Computed values

compound; system; method; remark; result
indium zinc oxide (amorphous, 1 In per 5 Zn); "Zn atom (bonded to 4 O; 3.67 Å from the defect) at an O vacancy holding one H (charge -1; as H on metal; the missing O was bonded to 2 In and 2 Zn; nearest metals Zn at 1.8 Å, Zn at 2.0 Å, In at 2.3 Å, In at 2.7 Å and Zn at 3.4 Å)"; HSE06 on r²SCAN geometries; "such values missed their lab check; a learned potential made the glass; it may ionize in a larger cell; metals trap two of the electrons, and in HSE06 such forms are almost never as stable as charge +1"; quadrupole coupling C_Q of ⁶⁷Zn -11.7 MHz
gallium zinc oxide (amorphous, 1 Ga per 5 Zn); Zn atom (bonded to 4 O at 1.89 to 1.99 Å), defect-free, quenched sample 6; r²SCAN with semicore states; "such values missed their lab check; a learned potential made the glass"; quadrupole coupling C_Q of ⁶⁷Zn 17.3 MHz
gallium zinc oxide (amorphous, 1 Ga per 1 Zn); "Zn atom (bonded to 4 O; to 5 O without the defect; 1.90 Å from the defect) at an O vacancy (charge 0; the missing O was bonded to 1 Ga and 2 Zn; nearest metals Zn at 1.4 Å, Ga at 1.7 Å, Zn at 1.9 Å, Ga at 3.1 Å and Ga at 3.4 Å)"; DFT-r2SCAN; "such values missed their lab check; a learned potential made the glass"; "quadrupole coupling C_Q of ⁶⁷Zn -10.8 MHz; field-gradient asymmetry η 0.66"
amorphous indium gallium zinc oxide with an atomic ratio of In:Ga:Zn = 2:1:3; "Zn atom (bonded to 4 O; 3.03 Å from the defect) at an O vacancy (charge 0; the missing O was bonded to 2 In and 1 Zn; nearest metals In at 2.0 Å, Zn at 2.3 Å, In at 2.6 Å, Zn at 2.6 Å and In at 3.0 Å)"; LAK on r²SCAN geometries; "such values missed their lab check; a learned potential made the glass; it may ionize in a larger cell"; quadrupole coupling C_Q of ⁶⁷Zn 19.7 MHz
amorphous In-Zn oxide (In:Zn = 1:3); "Zn atom (bonded to 4 O; 3.27 Å from the defect) at interstitial H (charge +1; as a hydroxyl; nearest metals Zn at 2.2 Å, Zn at 2.3 Å, Zn at 2.5 Å, Zn at 2.7 Å and Zn at 2.7 Å)"; HSE06 on r²SCAN geometries; "such values missed their lab check; a learned potential made the glass"; quadrupole coupling C_Q of ⁶⁷Zn 27.4 MHz
amorphous In-Zn oxide (In:Zn = 1:2); "Zn atom (bonded to 4 O; 2.69 Å from the defect) at an O vacancy with two H 4.3 Å away (charge 0; as two H on metals; the missing O was bonded to 4 In; the metals nearest to the vacant site are In at 2.2 Å, In at 2.7 Å, In at 2.7 Å, In at 2.9 Å and Zn at 3.0 Å)"; LAK on r²SCAN geometries; "such values missed their lab check; a learned potential made the glass; includes a lasting rearrangement of the glass"; quadrupole coupling C_Q of ⁶⁷Zn -28.9 MHz
gallium zinc oxide (amorphous, 1 Ga per 2 Zn); Zn atom (bonded to 4 O at 1.87 to 2.16 Å), defect-free, quenched sample 4; r²SCAN with semicore states; "such values missed their lab check; a learned potential made the glass"; quadrupole coupling C_Q of ⁶⁷Zn 28.7 MHz
amorphous InGaZnO4 (cooled at 3 K/ps); "Zn atom (bonded to 4 O; to 5 O without the defect; 2.21 Å from the defect) at an O vacancy holding two H (charge 0; as two H on metals; the missing O was bonded to 2 In and 2 Zn; nearest metals In at 2.0 Å, Zn at 2.0 Å, Zn at 2.2 Å, In at 2.7 Å and Ga at 3.3 Å)"; DFT-r2SCAN; "such values missed their lab check; a learned potential made the glass"; "quadrupole coupling C_Q of ⁶⁷Zn 27.8 MHz; field-gradient asymmetry η 0.03"